With hybrid DFT (HSE06), we obtain for tetragonal (P42/nmc) ZrO2 with Si on 6.25% of the cation sites and Ti on 6.25% of the cation sites (stress-free, one quasi-random Zr28Si2Ti2O64 cell) (remark: not checked against measurements; the tetragonal cell is distorted, and is tetragonal only on average; the cell is held, and may deform if free) an average high-frequency dielectric constant ε_∞ of 4.66.